First-principles data

At the RPBE//rev-vdW-DF2 level, the reaction SiCl2F2* → SiCl2F* + F* on Si-terminated TaSi2(10-12) (remark: the saddle is mainly another motion than the bond's breaking; the reactant is unbound in this method, so this means little) shows a forward activation barrier from the adsorbed reactant of 0.88 eV.
According to binary-encounter-Bethe (BEB) theory on Hartree-Fock orbitals with an ωB97M-V threshold, gaseous Mo(CO)5(PF3) (name: pentacarbonyl(trifluorophosphine)molybdenum) (remark: not checked against measurements; its ionization threshold is unsure; Hartree-Fock's electronic state may differ from DFT's) has a total electron impact ionisation cross-section at 70 eV of 21.1 Å², a total electron impact ionisation cross-section at 100 eV of 21.9 Å², a total electron impact ionisation cross-section at 200 eV of 19.1 Å², a total electron impact ionisation cross-section at 500 eV of 12.1 Å² and a total electron impact ionisation cross-section at 1000 eV of 7.59 Å².
At the RPBE//rev-vdW-DF2 level, the reaction Ni(EtCp)* → Ni(cyclo[C(CHCH3)CHCHCHCH])* + H* on Al/Ni-terminated NiAl(110) (remark: this method puts whole depositions too far uphill) shows a ΔE of reaction with adsorbates at infinite separation of 0.87 eV.
According to HSE06 on r2SCAN geometries, an O atom (bonded to 3 In and 1 Ga at 1.99 to 2.35 Å) in amorphous form of InGaZnO4 (defect-free, quenched sample 7) (remark: such values missed their lab check; a learned potential made the glass) has a ¹⁷O quadrupole coupling constant (C_Q) of 3.65 MHz.